First-principles data

elemental silver, migration of the Au<sub>Ag</sub>–V<sub>Ag</sub> pair, path: the lowest for long-range travel by RPBE (remark: a rival form or path lies close; the same calculation in PBEsol missed its lab check) → ΔP<sub>min</sub>, lowest principal value of the transition-state elastic dipole tensor less the orientational average of the ground-state one (P > 0 for expansion) 0.3 eV, intermediate principal value of the saddle-point elastic dipole tensor relative to the orientation-averaged ground state (positive = expansive) 0.7 eV, largest principal value of the saddle-point elastic dipole tensor relative to the orientationally averaged ground-state dipole tensor (positive for lattice expansion) 5.0 eV
dissociative electron attachment to gas-phase MoO<sub>2</sub>(NH<sub>2</sub>)<sub>2</sub> producing MoO<sub>2</sub>(NH<sub>2</sub>)⁻ and NH<sub>2</sub> by ωB97M-V//ωB97X-D3(BJ) (remark: not checked against measurements) → thermochemical reaction threshold ΔE(0 K) 2.01 eV
ClF<sub>3</sub> adsorbed on silicon (100)-(2×1) terminated with one H per dimer atom, coverage 0.85 per nm², reacted: split into Cl (on Si) and 3 × F (on Si), 3 Cl-F bonds opened by ωB97M-V//r²SCAN+rVV10 (remark: not checked against measurements; other products may be lower) → E<sub>ads</sub> for reactive adsorption from the gas phase (negative if exothermic) -11.72 eV
amorphous indium gallium zinc oxide with an atomic ratio of In:Ga:Zn = 2:1:1, O atom (neighbours Ga at 1.88 Å (which has 4 O), Ga at 2.02 Å (5 O), In at 2.15 Å (6 O), In at 2.40 Å (6 O); 2.6 Å from the defect) at an O vacancy (charge +2; the missing O was bonded to 2 Ga and 1 Zn; nearest metals Zn at 2.0 Å, Ga at 2.2 Å, Ga at 2.3 Å, Ga at 2.5 Å and Ga at 3.3 Å) by LAK with a full core hole on r²SCAN geometries (remark: such values missed their lab check; a learned potential made the glass) → chemical shift of the O K absorption edge onset vs. the same atom with the defect absent -0.37 eV, shift in the center of gravity of the O K-edge absorption relative to the same atom without the defect -0.40 eV
amorphous InZnO_x (In/Zn = 1/3), O atom (bonded to 1 In and 2 Zn; 1.75 Å from the defect) at interstitial H (charge +1; as a hydroxyl; nearest metals Zn at 2.5 Å, In at 2.6 Å, Zn at 2.6 Å, Zn at 2.6 Å and Zn at 2.6 Å) by LAK on r²SCAN geometries (remark: such values missed their lab check; a learned potential made the glass) → ¹⁷O quadrupole coupling C_Q (eQV_zz/h) 2.80 MHz
reaction Mo(CO)* → Mo* + CO* on Si-terminated hexagonal MoSi2(10-11) by rev-vdW-DF2 (remark: this method puts whole depositions too far uphill) → reaction energy for separately adsorbed reactants and products 0.24 eV
(101) surface of α-cristobalite SiO<sub>2</sub> with a single-silanol density of 4.9 nm⁻², etch step (*O)3Si(SH) + HF(g) → (*O)3SiF + H2S(g) (HF replacing SH), 1.63 nm² surface cell by r²SCAN+rVV10 → change in zero-point energy from the adsorbed reactant to the transition state -0.09 eV, transition-state ZPVE relative to that of the separated reactants -0.03 eV, ZPE correction to E<sub>ads</sub> (before reaction) 0.06 eV, zero-point vibrational energy (ZPVE) correction to the reaction energy, with reactants and products at infinite separation -0.03 eV
the aqueous half-reaction [Fe(OH)(H2O)5]²⁺ + H⁺ + e⁻ ⇌ [Fe(H2O)6]²⁺ by ωB97M-V/SMD//B3LYP-D4 with no outer waters (remark: this method missed its lab check; the method's mean absolute error on like measurements is 0.49 V) → standard reduction potential E° versus the standard hydrogen electrode 1.44 V
water-solvated Si(OSiH<sub>3</sub>)(OH)<sub>2</sub>-OH, before reaction begins at the bond denoted by the dash by B3LYP-D4/C-PCM → internuclear distance of the scissile Si–O bond to the leaving group 1.633 angstrom
isolated Rb⁰–Ag⁰ atom pair, lowest electronic state found, interaction energy divided by the bare nuclear Coulomb repulsion by scalar-relativistic r²SCAN (remark: not checked against measurements) → screening function χ at an internuclear separation of 1.3 Å 0.00278, screening function χ at an internuclear separation of 1.4 Å 0.00197, screening function χ at an internuclear separation of 1.5 Å 0.00140, screening function χ at an internuclear separation of 1.6 Å 0.000982, screening function χ at an internuclear separation of 1.8 Å 0.000466, screening function χ at an internuclear separation of 2 Å 0.000191
CoSi<sub>2</sub>(111) (bare, Si-Co-Si termination), F atom (bonded to C; F-C 1.37 Å; one of 4 alike) of intact adsorbed hexafluorobutadiene, adsorbed at an areal density of 0.91/nm² by PBEsol ΔSCF on r²SCAN+rVV10 geometries (remark: not checked against measurements; at best metastable, as a reacted form is lower) → chemical shift ΔE<sub>b</sub> of the F 1s photoelectron line against C<sub>4</sub>F<sub>6</sub> vapour (F on C, 1.31 Å from its non-hydrogen neighbour) once the substrate's work function before adsorption is added -3.60 eV
reaction MoCp(CO)2(NO)* → MoCp(CO)2* + NO* on Mo(110) by harmonic transition-state theory on optB88-vdW//rev-vdW-DF2 (remark: the same calculation in rev-vdW-DF2 missed its lab check on barriers; an earlier saddle may be higher; it probably has a faster way to split) → log10 k<sub>fwd</sub> (s⁻¹) at 200 °C 7.2, log10 k<sub>fwd</sub> (s⁻¹) at 300 °C 8.2, log10 k<sub>fwd</sub> (s⁻¹) at 400 °C 8.9, common logarithm of the rate constant of the back reaction in s⁻¹ per site, at 300 °C and unit coverages 3.9, log10 of the reactive sticking probability at 300 °C 0.0
free-standing (101) slab of tetragonal (P42/nmc) HfO<sub>2</sub> with 6 cation layers, indices based on a 3.6 × 3.6 × 5.2 Å unit cell, no adsorbates, 1 Mg_Hf + 1 V_O per 45 Å² cell, dopants at the slab center by r²SCAN+rVV10 (remark: not checked against measurements; includes the doped film's leaving its phase) → solution energy (taking up rock-salt MgO and giving off monoclinic HfO2) 0.059 eV per Mg, doping-induced change in vacuum-level offset (absolute value) 0.14 eV
charge-compensated Mg-doped tetragonal ZrO<sub>2</sub> (P42/nmc) with Mg on 3.12% of cation sites and vacancies on 1.56% of O sites, Zr<sub>31</sub>MgO<sub>63</sub> SQS supercell, one configuration, matched to the polar phase's (111) plane at +1% biaxial strain, own lowest-energy orientation by PBEsol (remark: the same calculation in r2SCAN+rVV10 missed its lab check) → energy relative to the polar orthorhombic Pca2_1 film 13.9 meV per formula unit
wurtzite-structure Al<sub>0.75</sub>Sc<sub>0.25</sub>N with 16.7% of its cation sites occupied by Ga, (0001) film, ε<sub>xx</sub> = ε<sub>yy</sub> = -2%, single SQS cell (Al<sub>28</sub>Sc<sub>12</sub>Ga<sub>8</sub>N<sub>48</sub>) by LDA (remark: not checked against measurements) → c-axis longitudinal acoustic velocity with piezoelectric stiffening 9.03 km/s
reaction of HfF<sub>4</sub> with CH<sub>3</sub>OH to form Hf(CH<sub>3</sub>O)F<sub>3</sub> and HF in the gas phase by PBE0-D3(BJ)//ωB97X-D3(BJ) (remark: the same calculation in ωB97M-V missed its lab check on transition metals' reaction enthalpies) → heat of reaction ΔH at 298 K 28.5 kJ mol⁻¹
carbon-depositing step CHCC* → CHC* + C* on the (211) face of iridium by harmonic transition-state theory on optB88-vdW//rev-vdW-DF2 (remark: the same calculation in rev-vdW-DF2 missed its lab check on barriers) → log10 k<sub>fwd</sub> (s⁻¹) at 200 °C 0.9, log10 k<sub>fwd</sub> (s⁻¹) at 300 °C 3.0, log10 k<sub>fwd</sub> (s⁻¹) at 400 °C 4.4, common logarithm of the rate constant of the back reaction in s⁻¹ per site, at 300 °C and unit coverages -2.5
isolated Fe⁰–Ru⁰ atom pair, lowest state found, E(AB) − E(A) − E(B) by scalar-relativistic PBE0 (remark: not checked against measurements) → interaction energy at a separation of 0.6 Å 995.2 eV, interaction energy at a separation of 0.7 Å 533.9 eV, interaction energy at a separation of 0.8 Å 298.2 eV, interaction energy at a separation of 0.9 Å 172.9 eV, interaction energy at a separation of 1 Å 101.9 eV, interaction energy at a separation of 1.1 Å 59.79 eV
amorphous In-Ga-Zn oxide (In:Ga:Zn = 2:1:3), Ga atom (bonded to 5 O; 2.66 Å from the defect) at an O vacancy holding one H (charge -1; as H on metal; the missing O was bonded to 1 In, 2 Ga and 1 Zn; nearest metals Ga at 1.3 Å, In at 1.7 Å, Zn at 2.7 Å, Ga at 3.1 Å and Zn at 3.3 Å) by LAK on r²SCAN geometries (remark: such values missed their lab check; a learned potential made the glass; metals trap two of the electrons, and in HSE06 such forms are almost never as stable as charge +1) → ⁷¹Ga quadrupolar coupling constant C_Q 25.3 MHz
OH⁻-mediated Ga–P bond scission in the GaP model cluster Ga(OH)<sub>2</sub>(H<sub>2</sub>O)-PH<sub>2</sub> in water, 1 further explicit water, etchant at 1 mol/L, hydrolysis by ωB97M-V/C-PCM//B3LYP-D4 (remark: this method missed its lab check; in ωB97M-V/SMD it lies below a neighboring minimum, so is no barrier from that side; includes the metal's uptake of water; the metal may hold too few waters; with so few waters the separated reactants lie too high, so the etchant seems too reactive) → Gibbs free energy of the second transition state (H transfer) relative to the separated reactants at 25 °C -30.2 kJ mol⁻¹
amorphous indium gallium zinc oxide with an atomic ratio of In:Ga:Zn = 2:2:1, O atom (bonded to 2 Ga and 1 Zn at 1.80 to 2.01 Å), defect-free, melt-quenched sample 4 by r²SCAN with semicore states (remark: such values missed their lab check; a learned potential made the glass; the sign means little, as η is near 1) → ¹⁷O quadrupole coupling C_Q (eQV_zz/h) 3.65 MHz
zinc(II) oxide, silicon–vacancy complex (Si<sub>Zn</sub>–V<sub>Zn</sub>), charge +2, spin 1, about Cs symmetry, nucleus: O with 4 Zn at 1.95 to 1.98 Å, 3.03 Å from the atom with the most spin, mean of 2 alike by r²SCAN on HSE06 geometries → nuclear quadrupole coupling constant of ¹⁷O -0.72 MHz, N↑ − N↓ in the atom's Voronoi cell 0.043 electrons
isolated Hf⁰–Os⁰ atom pair, lowest electronic state found, positive when Os carries the partial positive charge by scalar-relativistic r²SCAN → electric dipole moment μ(r = 1.6 Å) -1.86 D, electric dipole moment μ(r = 1.8 Å) -2.25 D, electric dipole moment μ(r = 2 Å) -2.71 D
gas-phase dissociation tBuNHNH2 → tBu + N2H3, parent molecule: tert-butylhydrazine by ωB97M-V//ωB97X-D3(BJ) (remark: not checked against measurements) → 0 K bond dissociation energy 2.72 eV